Computed values

When InGaAl2P3As in Ima2 is calculated with GGA-PBE, the E_mix (ref. Ga2Al2P3As and In2Al2P3As, both Amm2) is 7.529 meV atom⁻¹.